Calculated properties

hexagonal Ti₃GeC₂ (#194) by DFT-r2SCAN → DOS at the Fermi level 0.33 per eV per atom
low-temperature triclinic IrTe₂ by r2SCAN+rVV10 → DOS at the Fermi level 0.29 per eV per atom
tetragonal Mn₂Ni₉Bi (#123) by DFT-r2SCAN → DOS at the Fermi level 0.54 per eV per atom
cubic Rh₂Sb (#225) by DFT-r2SCAN → DOS at the Fermi level 0.40 per eV per atom
monoclinic ScPd₂Al₂ (#12) by DFT-r2SCAN → DOS at the Fermi level 0.35 per eV per atom
PdGaSb (P42/mmc) by DFT-r2SCAN → DOS at the Fermi level 0.37 per eV per atom
monoclinic Mo₂Ga₃Al₄ (#12) by DFT-r2SCAN → DOS at the Fermi level 0.30 per eV per atom
orthorhombic Sr₂LaSi₄ (#71) by DFT-r2SCAN → DOS at the Fermi level 0.48 per eV per atom
tetragonal BaPdSn₃ (#107) by DFT-r2SCAN → DOS at the Fermi level 0.35 per eV per atom
hexagonal VNiGa (#189) by DFT-r2SCAN → DOS at the Fermi level 0.95 per eV per atom
NbV2B (Cmcm) by DFT-r2SCAN → DOS at the Fermi level 0.68 per eV per atom
Rh4AgZnGa2 (P4/mmm) by DFT-r2SCAN → DOS at the Fermi level 0.51 per eV per atom
tetragonal Ba₄GaSb₄ (#137) by r2SCAN+rVV10 → DOS at the Fermi level 0.58 per eV per atom
orthorhombic ScPdCu (#63) by DFT-r2SCAN → DOS at the Fermi level 0.64 per eV per atom
NaBi6O4(AsO4)4 (P-1) by DFT-r2SCAN → DOS at the Fermi level 0.31 per eV per atom
Ca5LaTe6 (C2/m) by r2SCAN+rVV10 → DOS at the Fermi level 0.24 per eV per atom
orthorhombic HoPd₂Ge (#62) by DFT-r2SCAN → DOS at the Fermi level 0.30 per eV per atom
trigonal ordered TiSb₀.₂₅As₀.₅P₀.₂₅ (#164) by DFT-r2SCAN → DOS at the Fermi level 0.60 per eV per atom
orthorhombic La₃RuSi₂ (#62) by DFT-r2SCAN → DOS at the Fermi level 0.66 per eV per atom
cubic Nb₆CoRu (#200) by DFT-r2SCAN → DOS at the Fermi level 0.69 per eV per atom
tetragonal ordered Ta₀.₈Nb₀.₂Mo (#123) by DFT-r2SCAN → DOS at the Fermi level 0.59 per eV per atom
Cu2Zn3 (Fdd2) by DFT-r2SCAN → DOS at the Fermi level 0.22 per eV per atom
hexagonal Zr₂Co₃Ga (#194) by DFT-r2SCAN → DOS at the Fermi level 0.49 per eV per atom
trigonal YAgAu₂Zn₂ (#164) by DFT-r2SCAN → DOS at the Fermi level 0.37 per eV per atom
monoclinic Y₂B₅ (#15) by DFT-r2SCAN → DOS at the Fermi level 0.19 per eV per atom
orthorhombic Sc₆Cu₅Al (#65) by DFT-r2SCAN → DOS at the Fermi level 0.65 per eV per atom
tetragonal CoRhGe (#129) by DFT-r2SCAN → DOS at the Fermi level 0.34 per eV per atom
rhombohedral YZn₁₇Al (#160) by DFT-r2SCAN → DOS at the Fermi level 0.22 per eV per atom
YScPtGa (Amm2) by DFT-r2SCAN → DOS at the Fermi level 0.69 per eV per atom
monoclinic ScHfS₃ (#11) by DFT-r2SCAN → DOS at the Fermi level 0.54 per eV per atom
orthorhombic ZrSnSe₄ (#31) by r2SCAN+rVV10 → DOS at the Fermi level 0.16 per eV per atom
hexagonal MnAu₅ (#189) by DFT-r2SCAN → DOS at the Fermi level 0.31 per eV per atom